Computed values

1. hexagonal SrNiO3 (space group P63/mmc): r2SCAN+U magnetic moment 0.00 μB/atom
2. FeNiAs<sub>6</sub> (space group #12): r2SCAN magnetic moment 0.00 μB/atom
3. Sn<sub>4</sub>Bi<sub>3</sub> (space group #220): r2SCAN+rVV10 magnetic moment 0.00 μB/atom
4. Be6Al6C3Se5S4 (space group P-4m2): r2SCAN magnetic moment 0.00 μB/atom
5. XeF<sub>2</sub> (space group #139): r2SCAN+rVV10 magnetic moment 0.00 μB/atom
6. NaAgCu2O4 (space group P2/m): r2SCAN+U magnetic moment 0.14 μB/atom
7. Cs3In2GaSb12 (space group C2): r2SCAN magnetic moment 0.00 μB/atom
8. Ba<sub>2</sub>VN<sub>3</sub> (space group #64): r2SCAN magnetic moment 0.00 μB/atom
9. CuTcO<sub>4</sub> (space group #63): r2SCAN+U magnetic moment 0.00 μB/atom
10. HfVO<sub>4</sub> (space group #29): r2SCAN+U (remark: the magnetic order is undecided) magnetic moment 0.17 μB/atom
11. α-Zn<sub>3</sub>(PO<sub>4</sub>)<sub>2</sub>: PBEsol magnetic moment 0.00 μB/atom
12. Zn<sub>4</sub>GeAs<sub>4</sub> (space group #1): r2SCAN magnetic moment 0.00 μB/atom
13. MgMnTeO<sub>6</sub> (space group #149): HSE06 magnetic moment 0.00 μB/atom
14. Mo<sub>16</sub>S<sub>31</sub> (space group #160): r2SCAN+rVV10 magnetic moment 0.00 μB/atom
15. Cd<sub>2</sub>PCl (space group #122): r2SCAN magnetic moment 0.00 μB/atom
16. Mg<sub>2</sub>Nb<sub>2</sub>O<sub>7</sub> (space group #12): HSE06 magnetic moment 0.00 μB/atom